{"compound": "a single W adatom on Ta(110) with Au in a quarter of its top layer", "method": "r2SCAN+rVV10", "remark": "the added element's arrangement is assumed", "distance to the nearest Ta atom (at its lowest site) [Å]": 2.46, "height above the clean surface's outermost atom (at its lowest site) [Å]": 1.44, "Bader charge (at its lowest site) [e]": -0.38, "magnitude of its Hirshfeld spin moment (at its lowest site) [μB]": 0.00}
{"compound": "reaction AlH(CH3)2* → Al(CH3)2* + H* on Al-terminated Al3Ti(110) precovered with 3.6 N(CH3)2 per nm²", "system": "1.4 nm² surface supercell", "method": "harmonic transition-state theory on r2SCAN+rVV10//rev-vdW-DF2", "remark": "the same calculation in rev-vdW-DF2 missed its lab check on clean surfaces' barriers; the layer rearranges into a higher form than its reference, and a lower one may exist; any barrier to entering the layer is left out; only an estimate, as no saddle converged", "log10 of the reaction probability per collision from the gas (300 °C, if the layer doesn't block it)": 0.0}
{"compound": "La,W-codoped polar orthorhombic ZrO2 (Pca2₁) with 6.25% La and 3.12% W on the cation sites", "system": "stress-free, one Zr29La2WO64 SQS, homogeneous ferroelectric reversal along the tetragonal-mediated path", "method": "LDA", "remark": "not checked against measurements", "switching barrier [meV per formula unit]": 23.5, "energy of the reversed state relative to the start, with the dopants left in place [meV per formula unit]": -9.5, "spontaneous polarization (half the charge switched along c) [μC/cm²]": 53.5}
{"compound": "an O vacancy near the interface of SiO2 on Si0.75Ge0.25(001) strained to Si", "system": "2.0 Å into the amorphous SiO2 from interface 1, total charge 0, reaction: Si-Si + NH3 → Si-NH2 + H-Si", "method": "r2SCAN + transition-state theory with a kT/h prefactor", "remark": "one path at one site in one model; an end point may not be fully relaxed; may include a change elsewhere in the stack; more than one step, with one saddle converged; not checked against measurements", "log10 of the zero-point-corrected forward rate per second (at 125 °C)": 2.4, "log10 of the zero-point-corrected forward rate per second (at 400 °C)": 6.9}
{"compound": "Pd on W's site in amorphous W2C", "system": "mean over sites", "method": "r2SCAN", "remark": "a learned potential made the glass", "Bader charge of Pd [e]": -0.34, "Bader volume of Pd [Å³]": 15.6, "magnetic moment of Pd [μB]": 0, "distance from Pd to its nearest atom [Å]": 2.22}
{"compound": "wurtzite AlN", "space_group": "P63mc", "system": "Li on Al's site next to Mg on Al's site, charge -1, spin 1, about Cs symmetry, nucleus: Mg with 4 N at 2.01 to 2.05 Å, part of the defect, 2.02 Å from the atom with the most spin", "method": "HSE06", "remark": "the isotropic part lacks core polarization", "isotropic ²⁵Mg hyperfine coupling a [MHz]": 1.76, "axial ²⁵Mg hyperfine coupling b (A∥ = a + 2b) [MHz]": -0.31}
{"compound": "hydroxylated (-111) surface of monoclinic HfO2 with 2.3 terminal and 2.3 bridging OH groups per nm²", "system": "N atom (in C9H16HfN2; bonded to 2 C and Hf, and to Hf of the surface; N-C 1.48 Å, N-Hf 2.23 Å, N-surface Hf 2.44 Å) of the adsorbed product of the step O-Hf(C5H5)(NMe2)2* + O → O-Hf(C5H5)(NMe2)(NMeCH2)* + OH (earlier: HfCp(NMe2)3 binds at O-H and loses NMe2 as HNMe2), at a coverage of 0.76/nm²", "method": "HSE06 ΔSCF on r2SCAN+rVV10 geometries", "remark": "not checked against measurements; the product may have lower forms", "core-level N 1s binding-energy shift (relative to N bonded to 2 C and Hf in gaseous HfCp(NMe2)3, a mean over 3 such atoms) [eV]": 0.35}
{"compound": "Al(CH3)F(a) → Al(CH3)(a) + F(a) on the Al-terminated (10-11) face of Ni2Al3", "method": "rev-vdW-DF2", "remark": "this method puts whole depositions too far uphill", "reaction energy (each species adsorbed separately) [eV]": -0.29}